Calculated properties

With PBEsol+D3(BJ), we obtain for Bi8Te3SeS2 in Pm, #6 (remark: doubtful: it includes the strain energy of another functional's geometry) a formation energy referenced to the R-3m phases of Bi4Se2S and Bi4Te2S of 3.418 meV atom⁻¹.
With DFT-LDA, we obtain for a 2D form of ordered MoS0.6Se1.4 in Cm, #8 (2-layer) a harmonic mean of the directional hole effective masses of 1.154 m_e.
With DFT-LDA, we obtain for a neutral hydrogen interstitial in carbon (C) in P6/mmm, #191 (supercell of 72 atoms) a calculated energy of the lowest unoccupied state relative to the highest occupied state of 0.000 eV.
Calculations on the V-Co-Pt compound V2Co3Pt in Cmmm, #65 with r2SCAN meta-GGA yield a lattice parameter a of 3.653 Å, a unit cell dimension b of 11.02 Å, a unit-cell edge length c of 3.517 Å, a ρ of 11.11 g cm⁻³, a mean nearest-neighbour distance of 2.531 Å and an average distance d_avg from Co to the 12 nearest atoms of 2.556 Å.
Calculations on the (001) surface of LuSn2 in Cmcm (8.5 Å film) with PET-MAD-S 1.6 (machine-learned potential) yield an E_surf of 0.98 J/m2.
Calculations on Sr3Au2Ge2 (strontium gold germanide) in C2/m, #12 with PET-OMAD-S (machine-learned potential) yield a bulk modulus of 44 GPa.
With DFT (PBEsol), we obtain for the (11-20) surface of PbMn2O6 (lead manganese oxide) in P-31m, #162 (7.4 Å thick layer) (remark: not the ground state) a DOS near EF (about ±0.2 eV) of 0.264 states/eV per atom, a spin polarization around the Fermi energy of 35.38 % and a maximum atom-resolved spin moment of 2.396 Bohr magnetons.
With r2SCAN meta-GGA, we obtain for neutral yttrium on the zirconium site in Y-Zr-Mo compound YZrMo4 in F-43m, #216 (supercell of 24 atoms) a mean outward relaxation of the nearest neighbours around the defect of 0.021 Å and a max. displacement of host atoms of 0.029 Å.
With HSE06 hybrid DFT, we obtain for a bromine substitutional on sulfur (6-fold site) in Nb3S4 (niobium sulfide) in P63/m, #176 (1 out of 16) (remark: doubtful: it includes the strain energy of another functional's geometry) an energy of substitution of 1.84 eV.
With EV93, we obtain for the (11-20) surface of PdCo2NiGe2 in P3m1 (6.0 Å film) a DOS near EF (about ±0.2 eV) of 0.828 states/eV per atom, a spin polarization around the Fermi energy of -25.17 % and a maximum atom-resolved spin moment of 1.225 Bohr magnetons.
Calculations on a neutral Ir-on-Sc antisite (next to 4 Ir, 4 Pd and 6 Sc) in Sc4IrPd3 in P4/mmm (32-atom cell, from the pure elements) with HSE06 hybrid DFT (remark: doubtful: it includes the strain energy of another functional's geometry) yield a defect formation energy of 2.55 eV.
With GW (G0W0 from r²SCAN), we obtain for Zn3CdGe4N8 in P1 a calculated energy band gap of 2.96 eV.
With DFT-LDA, we obtain for a neutral Li interstitial in ZrSnPt2S8 in P3m1 (36-atom cell) (remark: doubtful) a net spin magnetic moment per cell of 0.038 Bohr magnetons and a maximum atom-resolved spin moment of 0.005 Bohr magnetons.
Calculations on the ordered Mg0.8Zn0.2Y (110) surface in P4/mmm, #123 (10.3 Å thick layer) with DFT (PBEsol) yield a work function of 3.56 eV.
Calculations on a tin substitutional on gallium (site 1 of 4) in In2Ga4As5Sb in Pm, #6 (1 out of 8) with TM (remark: doubtful: it includes the strain energy of another functional's geometry) yield an energy of substitution of 0.75 eV.
Calculations on CdMgZnO3 (cadmium magnesium zinc oxide) in Cmc21, #36 with DFT (PBEsol) yield a mean atomic volume of 13.1 Å^3/atom.